| crystal | space group | theory | volume [Å^3/atom] |
|---|---|---|---|
| In4GaPSb4 | Imm2 | DFT-PBEsol | 31.3 |
| tetragonal Ba$_{4}$Mg$_{8}$SnBiAs$_{6}$ | I$\bar{4}$2m | DFT-PBEsol | 26.0 |